First-principles data

* Si2N2O (Cmc21), vacancy of N next to interstitial H, in its lowest form at each charge: DFT (r2SCAN) (remark: not checked against measurements) relaxation volume for q = -2, E$_F$ at the VBM 5.3 Å^3, relaxation volume for q = -2, E$_F$ at the CBM -16.0 Å^3, strain derivative of the defect formation energy, dE_f/dε, for biaxial tension in the (001) plane, q = -2, E$_F$ at the VBM 1 meV/%, slope of defect formation energy vs. tensile strain, uniaxial stress along [100], charge -2, Fermi level at the valence band edge -120 meV/%
* 4H-silicon carbide, point defect Al$_{\mathrm{C}}$, ground-state structure at each charge state q: DD-r2SCAN (remark: the same atoms are lower as another defect; the spin is unsure; not checked against measurements) relaxation volume for q = +1, E$_F$ at the VBM 17.0 Å^3, relaxation volume for q = +1, E$_F$ at the CBM 17.5 Å^3, strain derivative of the defect formation energy, dE_f/dε, for biaxial tension in the (001) plane, q = +1, E$_F$ at the VBM -384 meV/%, slope of defect formation energy vs. tensile strain, uniaxial stress along [100], charge +1, Fermi level at the valence band edge -153 meV/%
* HZO (HfZrO$_4$) (Pc), (F$_{\mathrm{O}}$ + C$_{\mathrm{O}}$) complex, chemically ordered alloy, most stable configuration at every charge state: DD-r2SCAN (remark: not checked against measurements) relaxation volume for q = -2, E$_F$ at the VBM 10.6 Å^3, relaxation volume for q = -2, E$_F$ at the CBM 6.3 Å^3
* ScAl (Pm-3m), point defect Sc$_{\mathrm{Al}}$: DFT (r2SCAN) (remark: it's magnetic in only some functionals) Ω$_{rel}$ (supercell size: 216 sites) 13.3 Å^3, distance from the point-defect atom to the closest scandium atom 2.99 Å, Bader charge of the Sc defect atom 1.04 e, Sc defect site moment along the supercell's total magnetic moment 0.63 μB